Computed values

Compound & System & Theory & Remark & Stable charge state at the a-In$_{3}$GaZn$_{2}$O$_{8}$ VBM [e] \\
\hline
O-vacancy complex with 2 N in place of 2 neighboring O, near the interface between amorphous HfO$_{2}$ and the amorphous In$_{3}$GaZn$_{2}$O$_{8}$ beneath it & 0.1 Å into the amorphous HfO2 from interface 1 & HISS & one site in one model; shallow levels aren't counted; involves a charge at which two N have bonded as N2 or its anion; the defect moves or rebonds away from this site; includes a wider rearrangement of the stack & 6 \\